LAK ΔSCF on r2SCAN geometries run on monoclinic-phase HfO2(010) between two Mo(110) electrodes, Mo atom (bonded to 1 O at 2.23 Å, 9 Mo at 2.65 to 3.32 Å and 1 Al at 2.71 Å; bonded to the added Al; in the electrode's outer plane) at Al on Mo's site (in the electrode's outer plane) in a stack (remark: atoms' shifts narrowly missed their lab check; one small model of the interface) finished: Fermi-level-referenced Mo 3d5/2 binding energy (calibrated with one measured line) = 228.13 eV, Mo 3d core-level shift (CLS) referenced to the mean binding energy within the electrode in the absence of the defect = -0.05 eV
r2SCAN ΔSCF on r2SCAN+rVV10 geometries run on amorphous Al2O3 with 7.2 OH per nm², Mo atom (in C12H31MoN4; bonded to 4 N, and to O of the surface) of reacted Mo(NtBu)2(NMe2)2 (turned into C12H31MoN4 (with H from the slab, on O)), coverage 0.45 per nm² (remark: its lab check passed, but had no case like this; one small patch, and a learned potential made the glass; the surface is metastable, as it has a lower form; its calibration, in a metal, may not carry over; other products may be lower; less sure for a transition metal in a compound) finished: Mo 3d5/2 BE (vs. E_vac of the adsorbate-free surface, one-point calibration to experiment) = 235.97 eV